| Compound | Space group | Case | Method | Remark | Result |
|---|---|---|---|---|---|
| oxygen vacancy in 10:1:1 amorphous In-Ga-Zn oxide (In:Ga:Zn cation ratio) | - | - | r2SCAN meta-GGA | a learned potential made the glass; not checked against measurements | SD over sites of the lowest one-hop vacancy diffusion barrier, charge state +2 0.25 eV |
| thermal ALD of Mo3Si on Si-terminated Mo3Si(110) using MoOCl4 and then SiH2I2 | - | doses: 10 Pa for 2 s then 100 Pa for 10 s, with 5 s purges | a mean-field microkinetic model on optB88-vdW//rev-vdW-DF2 (worse than guessing on published processes) | this model missed its lab check; some by-products' volatility is assumed; saturation is unsure, as dense layers rebuild the surface; self-limited growth, off the film's composition; the amount may depend on the film's assumed reach | net Mo growth per cycle at 300 °C 1.0 atoms/nm²; net Si growth per cycle at 300 °C 2.1 atoms/nm²; net Mo growth per cycle at 400 °C 1.7 atoms/nm²; net Si growth per cycle at 400 °C 3.4 atoms/nm² |
| surface step CH3OH* + Cl* → CH3O* + HCl* on an Ir(111) slab carrying 7.8 preadsorbed Cl atoms per nm² | - | 1.03 nm² cell | harmonic transition-state theory on r2SCAN+rVV10//rev-vdW-DF2 | the same calculation in rev-vdW-DF2 missed its lab check on clean surfaces' barriers; the layer rearranges into a higher form than its reference, and a lower one may exist; the barrier may be too high, as the path starts above the reactants' lowest state; the search may have missed a lower arrangement of the layer | log10(k_f/s⁻¹) at 200 °C, per site at unit coverages -1.1; log10(k_f/s⁻¹) at 300 °C, per site at unit coverages 1.4; log10(k_f/s⁻¹) at 400 °C, per site at unit coverages 3.1; log10 of the reverse reaction rate per site in s⁻¹ at unit coverages and 300 °C 9.2 |
| W 3-mer on Si(111) with a complete CH3 termination of one CH3 on every top Si atom | - | lowest flat-lying form | r2SCAN+rVV10 | may include a change of the surface itself; the flat form isn't level | minimum intra-cluster W-W bond length 2.24 Å; d_min to surface H 2.26 Å; Σq_Bader over the cluster atoms 0.07 e; Hirshfeld-partitioned net spin moment on the supported cluster 0.0 μB; adhesion energy from a single-point free-cluster reference at the supported geometry (positive if bound) 0.72 eV |
| hydroxylated monoclinic HfO2(-111), with 2.3 terminal OH and 2.3 bridging OH per nm² | - | C atom (bonded to 3 H and Si; one of 3 alike) of intact adsorbed SiMe3Cl, coverage 0.76 per nm² | r2SCAN+rVV10 | at best metastable, as a reacted form is lower | C–H bond length 1.09 Å; C–Si bond length 1.85 Å; height relative to the topmost heavy atom of the surface before adsorption 1.4 Å |
| Y2CH2 | P-3m1 | r2SCAN structure | DFT (PBEsol) | - | areal ballistic conductance for transport normal to the (0001) plane 0.125 ×10¹⁵ S/m²; areal ballistic conductance for transport normal to the (10-10) plane 0.0984 ×10¹⁵ S/m²; areal ballistic conductance for transport normal to the (11-20) plane 0.0978 ×10¹⁵ S/m²; areal ballistic conductance for transport normal to the (10-11) plane 0.100 ×10¹⁵ S/m² |
| cobalt disilicide | Fm-3m | freestanding [100]-oriented nanowire, 0.42 nm in diameter,, 6 atoms per repeat, as Co2Si4 | r2SCAN meta-GGA | magnetic here, unlike the bulk, perhaps spuriously | electronic density of states at the Fermi energy, N(E_F) 0.220 states/(eV atom) |
| Ca and Hf co-doped wurtzite Al0.67Sc0.33N (8.33% and 8.33% of cation sites, respectively) | - | stress-free, one quasi-random Al24Sc16Hf4Ca4N48 cell, single domain | r2SCAN+rVV10 | not checked against measurements | piezoelectric stress constant e31 -0.77 C/m²; piezoelectric stress constant e15 -0.20 C/m²; e31,f -3.64 C/m² |
| bare Ru(0001) | - | tetrakis(ethylmethylamido)hafnium adsorbed on a full inhibitor layer of pyridine (bound by pyridine → pyridine*; 2.5 per nm²), less one molecule per cell,, 1.57 nm² cell | rev-vdW-DF2//r2SCAN+rVV10 | not checked against measurements | non-dissociative adsorption energy (negative if bound) -1.10 eV |
| indium gallium oxide (amorphous, 1 In per 2 Ga) | - | In atom (with a share of the trapped electrons; neighbours O at 2.14, 2.18 and 2.31 Å; nearest metal Ga at 2.70 Å; 3.66 Å from the defect) at interstitial H (charge -1; as a hydroxyl; nearest metals In at 2.6 Å, In at 2.8 Å, Ga at 2.9 Å, Ga at 3.0 Å and Ga at 3.4 Å) | r2SCAN meta-GGA | such values missed their lab check, which had only other elements; a learned potential made the glass; metals trap two of the electrons, and in HSE06 such forms are almost never as stable as charge +1 | quadrupole coupling constant C_Q of ¹¹⁵In -334 MHz; asymmetry parameter η of the electric field gradient tensor 0.70 |
| methylated amorphous SiO2 (a model of SiOCH), with 2.8 Si-CH3 and 1.4 OH per nm², carrying the product of C-H* + RuO4 → C-(RuO4·H)* | - | reaction RuO2(OH)(μ-O)* + H2 → RuHO(OH)2(μ-O)*, 1.45 nm² cell | r2SCAN+rVV10 | one patch of a glass that a learned potential made; the slab may have a lower form | net Bader charge of the reacting Ru atom at the TS 2.03 e; net Bader charge of the reacting O atom at the TS -0.88 e |
| the gas-phase dissociation Ni(CO)2(SMe2)⁻ → Ni(CO)2⁻ + Me2S | - | - | ωB97M-V//ωB97X-D3(BJ) | not checked against measurements; the double hybrid and the other functionals disagree; more diffuse functions might bind the anion more | energy of dissociation at 0 K 0.66 eV |